Simulation summary

| Compound | Symmetry | Case | Method | Remark | Result |
|---|---|---|---|---|---|
| hexagonal lanthanum oxysulphide | - | (0001) in-plane biaxial strain of +3% | DFT-PBE | - | orientationally averaged effective hole mass (harmonic average) 2.076 m₀ |
| tetragonal perovskite lead titanium oxide | - | (001) in-plane biaxial strain of +1% | DFT-r2SCAN | - | orientationally averaged effective hole mass (harmonic average) 0.511 m₀; strain energy E_s 0.981 meV per atom; average in-plane stress (tensile positive) 1.026 GPa |
| Al1 Ga1 Sb2 | #122 | - | DFT (LDA) | - | orientationally averaged effective hole mass (harmonic average) 0.087 m₀ |
| K2NiF4-type dibarium stannate | - | at p = 4.5 GPa | DFT-PBEsol | - | orientationally averaged effective hole mass (harmonic average) 1.505 m₀ |
| Al1 Ga2 Sb3 | #119 | - | GLLB-SC | - | orientationally averaged effective hole mass (harmonic average) 0.102 m₀ |
| 2H-tin(IV) sulfide | #164 | (0001) in-plane biaxial strain of -2% | PBE+D3 | doubtful | orientationally averaged effective hole mass (harmonic average) 1.328 m₀ |
| MgGeO3 (magnesium metagermanate) | #167 | - | DFT-PBEsol | doubtful | orientationally averaged effective hole mass (harmonic average) 0.898 m₀ |
| Cd1 S2 Zn1 | #115 | lattice parameters set to CdZnSe2 values | WC | - | orientationally averaged effective hole mass (harmonic average) 0.268 m₀ |
| rosiaite (lead metaantimonate) | - | (0001) in-plane biaxial strain of +2% | GLLB-SC | - | orientationally averaged effective hole mass (harmonic average) 0.800 m₀ |
| Al1 N2 Sc1 | #166 | (0001) in-plane biaxial strain of +0.8% | DFT-PBEsol | - | orientationally averaged effective hole mass (harmonic average) 0.475 m₀; strain energy E_s 2.040 meV per atom; average in-plane stress (tensile positive) 4.392 GPa |
| ZrO2 | P42/nmc | - | DFT (LDA) | doubtful | orientationally averaged effective hole mass (harmonic average) 1.843 m₀ |
| rutile GeO2 | P42/mnm | at 6 GPa | r2SCAN+D3(BJ) | - | orientationally averaged effective hole mass (harmonic average) 1.265 m₀ |
| CsAu (caesium auride) | #221 | - | RPBE+D3 | - | orientationally averaged effective hole mass (harmonic average) 0.314 m₀ |
| Tl3TaO4 | I-43m | - | r2SCAN+rVV10 | - | orientationally averaged effective hole mass (harmonic average) 1.441 m₀ |
| C1 Cd1 S3 | #167 | - | DFT-r2SCAN | - | orientationally averaged effective hole mass (harmonic average) 0.885 m₀ |
| F6 K1 Mg2 Rb1 | #225 | - | DFT-PBEsol | doubtful | orientationally averaged effective hole mass (harmonic average) 2.452 m₀ |